Calculated properties

intermetallic MnFe2Al3 (space group P4/mmm) by N12 -> magnetic moment 0.47 μB/atom
copper gallium silicide Cu7GaSi2 (space group I4/mmm), (100) surface plane, film thickness 7.9 Å by LDA (remark: doubtful: it includes the strain energy of another functional's geometry) -> surface energy γ 1.28 J m⁻²
La3Rh2C2N3 (space group I4/mmm), neutral La vacancy (13-fold site), 50-atom cell, from the pure elements by optPBE-vdW (remark: doubtful: it includes the strain energy of another functional's geometry) -> defect formation energy 3.30 eV
ordered Ta0.5Nb0.5Ni (space group Imma) by LDA -> average DOS within approximately ±0.4 eV of the Fermi level 0.650 states/eV per atom
Cu3Si (space group Pm-3m), (111) surface, 10.4 Å film by r2SCAN+rVV10 -> E_vac − EF 4.93 eV
intermetallic Ni2AgSn (space group Ama2), (100) surface plane, film thickness 8.8 Å by r2SCAN -> nearest-neighbor distance averaged over all atoms 2.561 Å, film thickness (nucleus to nucleus) 7.289 Å, shortest interatomic contact 2.447 Å
intermetallic Hf3Au2Al (space group Fd-3m), substitutional Ag impurity at the Au site (AgAu), substitution level 1/8 by HSE06 -> calculated E_gap (HOMO-LUMO) 0.000 eV
wurtzite-derived Mg2SbN3, (100) surface plane, film thickness 5.1 Å by PBEsol -> surface energy γ 1.35 J m⁻²
Cs2CuAgCrTe4 (space group Cm) by r2SCAN -> calculated band gap Eg 0.00 eV
zirconium titanium nitride ZrTi2N4 (space group Cmcm), substitutional Ga impurity at the Ti site (GaTi), substitution level 1/12 by r2SCAN -> substitution energy 4.97 eV
intermetallic Ta2W3 (space group P4/mmm) by PBEsol -> bulk modulus 276 GPa
intermetallic CoPt5 (space group Amm2), substitutional Ni impurity at the Pt site (NiPt) (site 3 of 5), substitution level 1/30 by PBEsol -> average DOS within approximately ±0.4 eV of the Fermi level 1.382 states/eV per atom, spin polarization near the Fermi level -34.38 %, M_tot per cell 22.82 μ_B, largest atomic spin magnetic moment 2.124 μ_B
titanium copper selenide Ti4CuSe8 (space group I-4m2), neutral N interstitial defect (N_i), supercell size: 26 atoms by MGGAC -> average DOS within approximately ±0.4 eV of the Fermi level 0.423 states/eV per atom
intermetallic CaMgAg5 (space group I-4m2), (100) surface plane, film thickness 7.1 Å by MGGAC (remark: doubtful) -> average DOS within approximately ±0.2 eV of the Fermi level 0.292 states/eV per atom
SrScCuSSe2 (space group Cmcm) by PBEsol -> bulk modulus 64 GPa
ZnAl4O7 (space group C2/c) by r2SCANh -> calculated max. energy gap near EF 5.628 eV, calculated E_gap (HOMO-LUMO) 5.628 eV
ordered LaAl2Sn0.5Si1.5 (space group Amm2) by HSE06 -> calculated band gap Eg 0.00 eV
MnPt3 (space group P63/mmc), (0001) surface, 6.7 Å film by PBEsol -> magnetic moment 1.12 μB/atom
ordered Mg0.4Cd0.2Zn0.4Se (space group R3m), (11-20) surface plane, film thickness 8.2 Å by HSE06 -> electron affinity (EA) 3.52 eV
palladium copper oxide Pd3CuO6 (space group Cmmm), neutral antisite Cu on the Pd sublattice (CuPd) (4-fold site), supercell size: 30 atoms by r2SCAN -> average DOS within approximately ±0.4 eV of the Fermi level 0.316 states/eV per atom
SbBrCl3 (space group P1), neutral Br vacancy (VBr) (site 1 of 2), supercell size: 30 atoms by RS-DDH (remark: doubtful) -> calculated max. energy gap near EF 1.986 eV
tin dioxide, substitutional In impurity at the Sn site (InSn) in a sheet, substitution level 1/12 by LDA -> E_vac − EF 8.54 eV
intermetallic Hf2Ga5 (space group P4/mbm), (100) surface plane, film thickness 14.0 Å by LDA -> E_vac − EF 4.21 eV
CaLa2Pt2PdSn3 (space group Amm2), (010) surface plane, film thickness 13.1 Å by r2SCAN -> calculated band gap Eg 0.00 eV
intermetallic Fe2Pt4Ni3 (space group C2/m) by PET-OMat-S (machine-learned potential) -> atomic volume 12.9 Å^3/atom
ordered In0.375Ga0.125Al0.5N (space group P3m1), neutral Li interstitial defect (Li_i), supercell size: 48 atoms by HSE06 -> calculated max. energy gap near EF 0.611 eV, calculated E_gap (HOMO-LUMO) 0.000 eV
chromium boride Cr3B2 (space group P4/mbm), (101) surface plane, film thickness 6.3 Å by PBEsol (remark: doubtful) -> magnetic moment 0.13 μB/atom
zirconium titanium chromium nitride Zr2Ti2CrN5 (space group I4/mmm), (110) surface plane, film thickness 6.6 Å by r2SCAN -> surface energy γ 1.32 J m⁻²
L12 MnNi3 (space group Pm-3m) by AM05 -> average DOS within approximately ±0.4 eV of the Fermi level 1.233 states/eV per atom, spin polarization near the Fermi level 11.01 %, largest atomic spin magnetic moment 3.142 μ_B; vs observed: ordered moment 3.2 μB (for Mn, ordered alloy)
zirconium tantalum sulfide Zr2TaS6, neutral S vacancy (VS) (next to 2 Ta and 1 Zr) in a sheet, 27-atom supercell, referenced to the pure elements by r2SCAN+SOC (remark: doubtful: it includes the strain energy of another functional's geometry) -> defect formation energy 2.63 eV
SrScAs (space group I4/mmm), (100) surface, 6.6 Å film by r2SCAN+SOC -> average DOS within approximately ±0.2 eV of the Fermi level 0.878 states/eV per atom
titanium aluminum antimonide Ti4AlSb (space group C2/m), (110) surface plane, film thickness 10.2 Å by HSE06 -> calculated band gap Eg 0.00 eV